Simulation summary

At the r2SCAN+rVV10 level, C16H20N10O8Zn [P-1] shows a bulk modulus of 12.9 GPa.

At the r2SCAN+rVV10 level, Bi2Sn3S8 [C2/m] shows a bulk modulus of 31.9 GPa.